{"formula": "MgSiO3 with an amorphous structure", "case": "one Ar atom, site of lowest insertion energy in one supercell, nearest atom of the unperturbed glass 2.3 Å from its center, tightest contact Ar–O 2.86 Å, thermal motion neglected", "xc": "r2SCAN+rVV10", "remark": "a learned potential made the glass; bonds of the glass change", "Bader topological charge of Ar [e]": -0.03, "max. glass-atom displacement [Å]": 0.56, "strain energy stored in the glass [eV]": 0.22}
{"formula": "an extra Ar atom in amorphous Ta4N5", "case": "in one cell, at the highest saddle of the easiest endless path, with nearby atoms Ta 2.41, N 2.42, N 2.46, N 2.46, Ta 2.47, N 2.49, N 2.60, N 2.65, Ta 2.79, Ta 2.85, Ta 2.88, Ta 3.06 Å away", "xc": "DFT (r2SCAN)", "remark": "a learned potential made the glass", "atoms-in-molecules (AIM) net charge on the Ar atom [e]": -0.16, "approx. partial volume V_Ar [Å3]": 13.7, "largest displacement of any host atom (here N) [Å]": 0.86}
{"formula": "Ir", "sg": "Fm-3m, cubic", "case": "diffusion of interstitial argon, Ar adjacent to 4 Ir at the highest saddle of the three-dimensional diffusion path, with host Ir shifted out of lattice positions", "xc": "DFT (r2SCAN)", "QTAIM atomic charge q(Ar) [e]": -0.13, "Bader atomic volume of argon [Å3]": 10.9}